DFT results

DFT (r2SCAN) run on InGaZnO4 in the amorphous state, Ga atom (bonded to 4 O; 3.48 Å from the defect) at an O vacancy (charge +2; the missing O was bonded to 3 In; nearest metals In at 2.1 Å, In at 2.2 Å, In at 2.2 Å, Zn at 3.0 Å and In at 3.2 Å) (remark: not checked against measurements; a learned potential made the glass; without the cell's charged background, about 0.2 eV higher per unit of positive charge; with the core hole its sign may differ) finished: initial-state Ga 1s core-level binding energy shift relative to the Ga average in the defect-free film = -0.09 eV, initial-state Ga 1s core-level shift (CLS) from the same atom's binding energy in the pristine structure = -0.13 eV
DFT (LDA) run on wurtzite-structure AlN containing 16.7 at.% magnesium and 16.7 at.% zirconium relative to total cations, (0001) film, 0% biaxial strain, one Al32Mg8Zr8N48 SQS, single-domain (remark: the same calculation in r2SCAN+rVV10 missed its lab check) finished: effective thin-film piezoelectric coefficient d33,f (substrate-clamped, along the surface normal) = 12.12 pm/V
a collision-limit estimate on r2SCAN-D4//PBE0-D3(BJ) run on gas-phase reaction Ba(thd)2 → Ba(thd) + thd, thd: 2,2,6,6-tetramethyl-3,5-heptanedionato (remark: not checked against measurements) finished: common logarithm of an upper bound on the high-pressure-limit rate constant in s⁻¹ at 200 °C = -30.5, common logarithm of an upper bound on the high-pressure-limit rate constant in s⁻¹ at 300 °C = -21.5, common logarithm of an upper bound on the high-pressure-limit rate constant in s⁻¹ at 400 °C = -15.1
ωB97M-V//ωB97X-D3(BJ) run on gas-phase dissociative ionization e⁻ + Fe(CO)4(NCMe) → Fe(CO)4 + MeCN⁺ + 2 e⁻, NCMe: acetonitrile (remark: not checked against measurements; the double hybrid and the other functionals disagree; a ground state's spin is unsure) finished: thermochemical threshold at 0 K = 12.71 eV
r2SCAN+rVV10 run on initially bare amorphous HfO2 surface at an adsorbed HBr coverage of 2.5 nm⁻², surface area of 1.20 nm² per cell (remark: a rebuilt layer, which a real surface needn't reach; from a provisional projection; one patch of a glass that a learned potential made) finished: average H–O ICOHP of added H bonded to 1 O = -9.11 eV, average H–O ICOBI of added H atoms coordinated to 1 O = 0.76
ωB97M-V//ωB97X-D3(BJ) run on gaseous Rh(C5Me5)(cod), name: (1,5-cyclooctadiene)(pentamethylcyclopentadienyl)rhodium (remark: not checked against measurements) finished: first vertical ionization energy = 6.46 eV, AIE = 5.99 eV
hybrid DFT (HSE06) run on α-quartz SiO2 [P3221], Al on Si's site next to Al on Si's site, charge -1, spin 1/2, about C1 symmetry, nucleus: Si with 4 O at 1.58 to 1.62 Å, 3.47 Å from the atom with the most spin finished: integrated spin magnetization in the atom's Voronoi volume = 0.000 electrons
r2SCAN + Boltzmann transport with electron-phonon scattering run on EuGe2-type calcium disilicide (remark: this method missed its lab check on Hall coefficients for a constant mean free path; the functionals disagree on the Hall coefficient's sign) finished: ordinary low-field Hall coefficient RH for B ∥ a at 295 K (negative for electrons) = 7.15 ×10⁻¹⁰ m³/C, low-field ordinary RH (295 K, H ∥ c) = -5.46 ×10⁻¹⁰ m³/C, directionally averaged low-field Hall coefficient R0 at T = 295 K = 2.95 ×10⁻¹⁰ m³/C, phonon-limited Hall mobility at 295 K from direction-averaged transport coefficients = 13 cm²/Vs